When the reaction O-SiH3* + iPrOH → O-SiH2(OiPr)* + H2 (co-reactant's ligand exchange; following O-H* + SiH3(NiPr2) → O-SiH3* + HNiPr2; the grafted Si is bonded to one O of the surface) on α-cristobalite SiO2(101) with 4.9 single silanols per nm² (1.63 nm² cell) is calculated with transition-state theory on rev-vdW-DF2//r2SCAN+rVV10 (remark: r2SCAN+rVV10 missed its lab check on barriers; a higher saddle may lie on the way), the log10 of the rate of crossing the barrier in s⁻¹ (from the gas at 1 Torr, per free site, 100 °C) is -6.0, the log10 of the rate of crossing the barrier in s⁻¹ (from the gas at 1 Torr, per free site, 200 °C) is -4.9, the log10 of the rate of crossing the barrier in s⁻¹ (from the gas at 1 Torr, per free site, 300 °C) is -4.1, the log10 of the rate of crossing the barrier in s⁻¹ (from the gas at 1 Torr, per free site, 400 °C) is -3.6, the log10 of the rate constant of crossing the barrier in s⁻¹ (from the adsorbed state, 100 °C) is -4.5 and the log10 of the rate constant of crossing the barrier in s⁻¹ (from the adsorbed state, 200 °C) is -1.2.